DFT results

1. BiSbSeTe2 (C2/m, no. 12), two-dimensional structure, 1 layer: r2SCAN+D3(BJ) ionization energy 5.30 eV
2. InTe (P-6m2), sheet, 2 layers: PBE+D3(BJ) (remark: doubtful) ionization energy 5.03 eV